Computed values

1. Y2Ni2Al (Immm, #71): HSE06 electronic density of states near the Fermi level (within about 0.2 eV) 0.471 states/eV per atom
2. ScYO3 (R-3), on the lattice of ScInO3: r²SCAN calculated electronic band gap 5.08 eV; vs experiment: ScYO3 (amorphous): band gap 6.0 eV (film)
3. MnPd2Pt (P4/mmm, #123): HISS calculated electronic band gap 0.00 eV
4. TiSi5C6 (P3m1, #156): PBEsol C13 76.01 GPa, C33 481.9 GPa, C44 26.67 GPa, Hill-averaged Poisson ratio 0.321